Calculated properties

When Ge (Ia-3) is calculated with PBE, the density of electronic states g(E) within roughly 0.4 eV on either side of the Fermi level is 0.219 states/eV per atom.

We ran PBE on Hf3ZrAl4N8 (P-3m1) and found that its density of electronic states g(E) within roughly 0.4 eV on either side of the Fermi level is 0.231 states/eV per atom and its mixing enthalpy with respect to P-3m1 ZrAlN2 and P-3m1 HfAlN2 is -1.558 meV per atom.

When hcp Mg (P6_3/mmc) is calculated with LDA (remark: doubtful), the density of electronic states g(E) within roughly 0.4 eV on either side of the Fermi level is 0.365 states/eV per atom.

When As_Ge in B20-type RhGe (substitution level 1/16) is calculated with PBEsol, the density of electronic states g(E) within roughly 0.4 eV on either side of the Fermi level is 0.339 states/eV per atom.